Simulation summary

hydrogen interstitial in melt-quenched amorphous InGaZnO4 (3 K/ps), sample #7, 168 atoms
functional: HSE06 + transition-state theory with r²SCAN prefactors
remark: a learned potential made the glass; the activation energy is too high, to judge by measurements
base-10 logarithm of the defect diffusivity in cm²/s at 100 °C in the +1 charge state: -14.9
base-10 logarithm of the defect diffusivity in cm²/s at 200 °C in the +1 charge state: -12.1
base-10 logarithm of the defect diffusivity in cm²/s at 300 °C in the +1 charge state: -10.2
base-10 logarithm of the defect diffusivity in cm²/s at 400 °C in the +1 charge state: -8.9